Formula; Space group; Theory; Proportion of κ_lat carried by interband phonon tunnelling at 300 K in HSE06 [%]; Ratio of κ_L along the most conductive direction to that along the least conductive at 300 K (Boltzmann transport, HSE06); Lattice thermal conductivity along the least conductive direction at 300 K (BTE, HSE06) [W/m-K]; Mean relative phonon linewidth at 300 K (HSE06) [%]; Orientationally averaged κ_ph at T = 300 K from the BTE with HSE06 force constants [W/m-K]
Na3Au5S4; R-3m; Boltzmann equation in the hybrid HSE06; 16; 2.50; 0.76; 4.3; 1.14